First-principles data

| compound | space group | system | method | remark | result |
|---|---|---|---|---|---|
| O vacancy with 2 neighboring O replaced by 2 N, near the a-Al₂O₃/a-InGa₃Zn₂O₈ interface | - | in the amorphous InGa₃Zn₂O₈, 0.3 Å away from interface 1 | r2SCAN | one site in one model; involves a charge at which two N have bonded as N2 or its anion; the defect moves or rebonds away from this site; includes a wider rearrangement of the stack; an unsure charge correction; the same calculation in HSE06 missed its lab check | transition level above valence band of amorphous InGa3Zn2O8 (+6/+3) 1.11 eV |
| P at the coincidence interface of Cu(111) with Ti-terminated TiN(111) | - | one solute atom per 0.66 nm², matched at 4:3 surface cells, rotated by 30°, TiN strained by -2.4% and -2.4% | PBEsol | not checked against measurements; an idealized interface, with no sites tried inside the TiN | segregation energy from a substitutional site in bulk Cu (negative if bound) (most stable site) -0.88 eV |
| A-La₂O₃ | - | Hᵢ–Al(La), charge +1, C1 but nearly Cs symmetry, atom: the defect's H, with 1 O and 3 La as neighbours | r2SCAN | - | on-site force constant (stiffest axis, with all other atoms held) 44.8 eV/Å²; on-site force constant (middle axis, with all other atoms held) 2.32 eV/Å²; on-site force constant (softest axis, with all other atoms held) 1.40 eV/Å²; harmonic zero-point energy with H less that with D 86 meV |
| monoclinic ZrO2 | P21/c | Ge on Zr's site next to Sr on Zr's site, charge -2, atom: O with 1 Ge at 1.81 Å, 1 Zr at 2.10 Å and 1 Sr at 2.39 Å, 1.8 Å from the defect | r²SCAN ΔSCF | such values missed their lab check | core-level O 1s binding-energy shift (relative to the same site in the perfect crystal) -0.55 eV; core-level O 1s binding-energy shift (relative to the mean over O's sites in the perfect crystal) -0.78 eV; initial-state part of the O 1s shift (relative to the same site in the perfect crystal) -0.70 eV; final-state (screening) part of the O 1s shift (relative to the same site in the perfect crystal) 0.15 eV |
| alpha-Al₂O₃ | R-3c | Taᵢ defect, charge 0, spin 1/2, about C1 symmetry, nucleus: Al with 5 O at 1.84 to 2.09 Å, 2.58 Å from the atom with the most spin | PBEsol on HSE06 geometries | - | quadrupole coupling eQVzz/h of ²⁷Al -14.1 MHz; net spin on the atom (in its Voronoi cell) 0.011 electrons |
| reaction N2H4* → 2 NH2* on Ru(0001) precovered with 1.3 chd per nm² | - | 1.59 nm² cell, chd: 1,3-cyclohexadiene | r²SCAN+rVV10//rev-vdW-DF2 | not checked against measurements; the search may have missed a lower arrangement of the layer | reaction energy (each species adsorbed separately) -1.88 eV |
| BN | F-43m | La on B's site, charge +2, no free-carrier scattering, 1e20 defects/cm³, 300 K, relaxation-time approximation | PBEsol (partly with r²SCAN force constants) + T-matrix and Boltzmann transport | the same calculation in r2SCAN missed its lab check on dopants that give free carriers; the defect's scattering is probably a little low; from a small supercell, whose images affect the defect strongly | phonon frequency (below which 50% of the heat is carried) 12 THz; phonon mean free path (below which 50% of the heat is carried) 80 nm |
| Zr₂Al₂O₇ in the amorphous state | - | reaction Zr-O + H2 → Zr-H + H-O of one molecule with one Zr-O bond, at one 2.12 Å bond picked for a low transition state, with the attacked Zr bonded to 6 O, and the leaving O to 2 Al and 1 Zr at angles of 108° and 130° to the bond, at the transition state | r²SCAN+rVV10 | a learned potential made the glass; the attacked bond doesn't fully break | Bader charge of the attacked Zr 2.63 e; Bader charge of the leaving O -1.48 e; Bader charge of the molecule's attacking H -0.54 e; Bader charge of the transferred H 0.50 e |
| InP | - | V(P)–Be(In), charge 0, Cs symmetry, atom: the defect's Be, with 3 P as neighbours | r2SCAN | - | single-atom (Einstein) wavenumber (stiffest axis, with all other atoms held) 516 cm-1; single-atom (Einstein) wavenumber (middle axis, with all other atoms held) 513 cm-1; single-atom (Einstein) wavenumber (softest axis, with all other atoms held) 317 cm-1 |
| amorphous indium gallium zinc oxide with an atomic ratio of In:Ga:Zn = 10:1:1 | - | O atom (bonded to 2 In and 1 Ga; 3.97 Å from the defect) at interstitial H (charge -1; as H on metal; nearest metals In at 1.9 Å, In at 2.0 Å, Zn at 2.5 Å, In at 3.0 Å and In at 3.6 Å) | HSE06 on r²SCAN geometries | such values missed their lab check; a learned potential made the glass; usually not the lowest form at this charge | quadrupole coupling C_Q of ¹⁷O 5.75 MHz |
| bare molybdenum (110) substrate | - | band of the antisymmetric deformation of CH3 bonded to Al (2 modes per cell) at the reacting site after the step AlHMe2 → AlMe2* + H*, 1.1 nm² per periodic cell | PBEsol | such values missed their lab check in r2SCAN+rVV10; the product may have lower forms | harmonic wavenumber (intensity-weighted mean) 1362 cm-1 |
| TiSi₂ | Fddd | Y(Ti) defect, element-rich limits at μi = μi(pure element) or where a vacancy formation energy reaches zero, other compounds neglected | r2SCAN | not checked against measurements | solution energy (Ti-rich, Y from bulk Y) 2.32 eV; solution energy (Si-rich, Y from bulk Y) 0.73 eV |